Computed values

Calculations on In$_{3}$GaNAs$_{3}$ in R3m with HSE06 hybrid DFT (remark: doubtful: it includes the strain energy of another functional's geometry) yield a formation energy from the elements of 0.01 eV atom⁻¹.
Calculations on VRu$_{2}$Zn in Fm$\bar{3}$m with HSE06 hybrid DFT yield a formation energy from the elements of -0.36 eV atom⁻¹.